DFT results

BOC(CH3)(CHC(CH3)(O))/Mo(111)
functional: rev-vdW-DF2
net Bader charge of the adsorbate: -1.57 e
work function change upon adsorption at one adsorbate per 1.2 nm²: -0.37 eV
highest adsorbate normal-mode frequency (harmonic approximation): 3049 cm-1

otherwise Cl-covered Si(001)-2×1, band of the Si-H stretch of SiH bonded to two Cl and Si (one mode per cell) at the reacting site after the step SiHCl3(g) → SiHCl2* + Cl* (at the two atoms of one dimer (bare Si and bare Si)), 2.4 nm² cell
functional: rev-vdW-DF2
remark: the product may have lower forms
vibrational frequency in the harmonic approximation: 2163 cm-1

H2 adsorbed on the mixed aluminum/cobalt-terminated (110) face of CoAl already covered with 3.3 iodine atoms per square nanometer, A = 0.91 nm²
functional: rev-vdW-DF2
remark: an adsorbed state may be short-lived; only a state on top of the layer, and a chemisorbed one may have been missed; it may split as it lands
net Bader charge of the adsorbate: -0.02 e
adsorption-induced work function change: -0.01 eV
highest adsorbate normal-mode frequency (harmonic approximation): 4259 cm-1

non-crystalline HfO2 on top of a single MoS2 monolayer, O atom (bonded to 3 Hf at 1.98 to 2.20 Å; 2.4 Å from the defect's centre; 2.6 Å into the amorphous HfO2 from the interface) at an O dangling bond (backed by three Hf) (charge -1; 1.5 Å into the amorphous HfO2 from the interface) in a stack
functional: r²SCAN ΔSCF on HSE06+D3(BJ) geometries
remark: atoms' shifts narrowly missed their lab check; one small model of the interface
O 1s CLS vs. the same atom with the defect absent: -0.20 eV

aminated monoclinic HfO2(001) with 3.8 bridging NH2 and 3.8 bridging OH per nm², band of the Hf-O stretch of O bonded to Hf and Mo (mixed with the skeletal bend at Mo bonded to Cl, N and four O; the lower in wavenumber of 2 such; one mode per cell) at the reacting site after the step N-H* + MoO2Cl2 → N-MoO2Cl* + HCl, simulation cell of 1.1 nm²
functional: DFT-PBEsol
remark: such values missed their lab check in r2SCAN+rVV10; the product may have lower forms; less sure, as it couples to atoms that were held
vibrational frequency in the harmonic approximation: 389 cm-1

surface reaction CH3NCHCCH2* → CH2CCHNCH2* + H* over θ-CuAl2(101) (Al/Cu termination)
functional: rev-vdW-DF2
remark: this method missed its lab check
activation energy from the adsorbed reactant: 1.31 eV

a-InZnO (In:Zn = 1:5), O atom (bonded to 4 Zn; 3.02 Å from the defect) at two interstitial H from a split H2 (charge 0; as one H on metal and a hydroxyl; the metals nearest to either H are Zn at 1.7 Å, Zn at 1.7 Å, Zn at 2.3 Å, Zn at 2.4 Å and Zn at 2.6 Å)
functional: DFT-r2SCAN
remark: not checked against measurements; a learned potential made the glass; with the core hole its sign may differ
initial-state O 1s binding energy relative to the average for oxygen in the defect-free film: 0.23 eV
initial-state O 1s core-level binding energy shift relative to the same atom in the defect-free structure: 0.01 eV

the reaction Al(C2H5)3* → Al(C2H5)2* + C2H5* on Al-terminated Al3Ti(110) precovered with 2.9 N(CH3)2 per nm², 1.4 nm² cell
functional: harmonic transition-state theory on rev-vdW-DF2
remark: this method missed its lab check on clean surfaces' barriers; any barrier to entering the layer is left out; may be too fast, as any rise to the separated fragments isn't counted
log10 of the probability of reaction per impinging gas molecule at 300 °C, provided the layer does not block it: -4.8

hydroxylated wurtzite ZnO(0001), with 5.6 bridging OH per nm², O atom (bonded to C; accepting an H bond from O) of intact adsorbed acetylacetone (enol), coverage 0.92 per nm²
functional: r²SCAN ΔSCF on r²SCAN+rVV10 geometries
remark: not checked against measurements; the slab has an unscreened polarization field; at best metastable, as a reacted form is lower; a bond of the surface opens
core-level shift (CLS) of O 1s with respect to O bound to C in the free acetylacetone molecule: -2.60 eV
initial-state part of the O 1s shift (relative to O bonded to C in gaseous Hacac): -1.10 eV
screening contribution to the O 1s CLS vs. O bonded to C in gas-phase acacH: -1.50 eV

hexagonal La2O3 (P-3m1), N on O's site next to interstitial H, charge -1, spin 1/2, on the O site with 6 La at a mean 2.73 Å, about C3v symmetry, nucleus: La with 7 O at 2.30 to 2.78 Å, 4.6 Å from the atom with the most spin, mean of 3 alike
functional: PBEsol on HSE06 geometries
remark: hardly checked against measurements for such a metal; this charge is never the stable one; the orbital term is left out, and may be large; the isotropic part lacks core polarization
¹³⁹La isotropic hyperfine coupling constant: 17.6 MHz
axial component T of the ¹³⁹La A-tensor (A∥ = a_iso + 2T): -0.36 MHz

amorphous Si3N4 with 4.3 NH2 and 4.3 NH per nm², etch step (*N)3Si(NH2) + HF(g) + HF(g) → (*N)3SiF + HF(g) + NH3(g) (HF replacing NH2, with a second HF as the proton's relay), at one SiN₄ unit with initial-state Si–N distances of 1.73, 1.73, 1.79 and 1.79 Å, lateral cell area 1.16 nm²
functional: rev-vdW-DF2//r²SCAN+rVV10
remark: r2SCAN+rVV10 missed its lab check on barriers; a higher saddle may lie on the way; its edge-sharing tetrahedra may be unusually reactive; one patch of a glass that a learned potential made; one site of one small amorphous model; the saddle covers only a later part of the step; the saddle covers only part of the step; the surface is metastable, as it has a lower form
reverse barrier from the adsorbed products: 0.85 eV

wurtzite AlN (P63mc), Ge on Al's site next to Y on Al's site, charge +1, atom: Ge with 4 N at 1.84 to 1.89 Å, part of the defect
functional: DFT-r2SCAN
ground-state partial charge on germanium from Bader analysis: 2.03 e